{"formula": "AgCd2GaSe4", "sg": "I-42m", "xc": "BEEF-vdW", "enthalpy of formation [eV/atom]": -0.5}
{"formula": "Fe2SnSi3", "sg": "I4mm", "xc": "r²SCAN", "enthalpy of formation [eV/atom]": 0.0}
{"formula": "SrCu4Ag", "sg": "F-43m", "xc": "PET-MAD-S 1.6 (machine-learned potential)", "enthalpy of formation [eV/atom]": 0.0}
{"formula": "Y2B2O4SeS", "sg": "Cm", "xc": "SevenNet-l3i5 (machine-learned potential)", "enthalpy of formation [eV/atom]": -2.5}
{"formula": "ScYO4", "sg": "Cm", "xc": "GGA-PBEsol", "enthalpy of formation [eV/atom]": -3.0}
{"formula": "LaGeAl", "sg": "P-6m2", "xc": "r²SCAN", "enthalpy of formation [eV/atom]": -0.8}
{"formula": "Hf3ZrTa4N4", "sg": "I4mm", "xc": "GGA-PBEsol", "enthalpy of formation [eV/atom]": -1.2}
{"formula": "Y2Hf2RuIr3", "sg": "I4mm", "xc": "OFR2", "remark": "doubtful: it includes the strain energy of another functional's geometry", "enthalpy of formation [eV/atom]": -0.9}
{"formula": "Ba2YZrO6", "sg": "C2/m", "xc": "r²SCAN", "enthalpy of formation [eV/atom]": -3.3}
{"formula": "ZrFe4Pd", "sg": "F-43m", "xc": "WC", "enthalpy of formation [eV/atom]": -0.2}
{"formula": "Rb3K3OS2", "sg": "Fmm2", "xc": "r²SCAN", "enthalpy of formation [eV/atom]": -1.1}
{"formula": "Zn2HgSe3", "sg": "I212121", "xc": "GGA-PBEsol", "enthalpy of formation [eV/atom]": -0.4}